DFT results

formula; space group; functional; result
SnS2; No. 166; r2SCAN+rVV10; "elastic tensor component C11 135 GPa; elastic tensor component C12 35.6 GPa; elastic tensor component C13 11.1 GPa; elastic tensor component C33 28.3 GPa; elastic tensor component C44 9.6 GPa; elastic tensor component C14 -1.2 GPa"
La2Pt; No. 62; r2SCAN; "elastic tensor component C11 71.9 GPa; elastic tensor component C12 40.9 GPa; elastic tensor component C13 42.3 GPa; elastic tensor component C22 70.6 GPa; elastic tensor component C23 44.2 GPa; elastic tensor component C33 73.1 GPa"
C3H7CdNO6; Pna21; r2SCAN+rVV10; "elastic tensor component C11 40.6 GPa; elastic tensor component C12 19.4 GPa; elastic tensor component C13 21.2 GPa; elastic tensor component C22 50.8 GPa; elastic tensor component C23 17.6 GPa; elastic tensor component C33 40.1 GPa"
CaAlGe2; No. 164; r2SCAN; "elastic tensor component C11 133 GPa; elastic tensor component C12 41.4 GPa; elastic tensor component C13 29.7 GPa; elastic tensor component C33 88.8 GPa; elastic tensor component C44 40.7 GPa; elastic tensor component C14 10.9 GPa"
BaScF5; No. 71; r2SCAN; "elastic tensor component C11 139 GPa; elastic tensor component C12 54.1 GPa; elastic tensor component C13 5.6 GPa; elastic tensor component C22 84.3 GPa; elastic tensor component C23 11.7 GPa; elastic tensor component C33 181 GPa"
Co(C2H8N2)(C2O4); No. 2; r2SCAN+rVV10; "elastic tensor component C11 43.4 GPa; elastic tensor component C12 30.6 GPa; elastic tensor component C13 37.0 GPa; elastic tensor component C22 128 GPa; elastic tensor component C23 26.3 GPa; elastic tensor component C33 49.2 GPa"
ZnInAlSe4; No. 82; r2SCAN+rVV10; elastic tensor component C16 0.7 GPa
Sc6PtAs2Se3; No. 12; r2SCAN; "elastic tensor component C44 71.8 GPa; elastic tensor component C55 38.8 GPa; elastic tensor component C66 37.4 GPa; elastic tensor component C15 13.1 GPa; elastic tensor component C25 -8.3 GPa; elastic tensor component C35 -7.5 GPa"
TmWO4Cl; P-1; r2SCAN; "elastic tensor component C45 6.8 GPa; elastic tensor component C46 2.5 GPa; elastic tensor component C56 -9.1 GPa"
NdRu4P12 skutterudite; -; r2SCAN; "elastic tensor component C11 318 GPa; elastic tensor component C12 103 GPa; elastic tensor component C44 112 GPa"
C9H7BrO2; No. 1; r2SCAN+rVV10; "elastic tensor component C45 -2.8 GPa; elastic tensor component C46 -0.5 GPa; elastic tensor component C56 -2.2 GPa"
KB21H18; C2; r2SCAN; "elastic tensor component C11 16.7 GPa; elastic tensor component C12 4.2 GPa; elastic tensor component C13 6.8 GPa; elastic tensor component C22 17.9 GPa; elastic tensor component C23 4.7 GPa; elastic tensor component C33 24.5 GPa"